Calculated properties

[r2SCAN] rhombohedral LaAlO3 [R-3c], Er on La's site: shortest Er–O bond length, q = 0 = 2.37 Å, displacement of Er from the lattice site in charge state 0 = 0.08 Å
[r2SCAN] zircon-type hafnium silicate, Er incorporated on the Si sublattice (remark: this charge state isn't settled): shortest Er–O bond length, q = -1 = 1.99 Å, displacement of Er from the lattice site in charge state -1 = 0.01 Å